DFT results

r2SCAN predicts that SnGaRh₆ (#65) has a ΔEf of -0.29 eV atom⁻¹.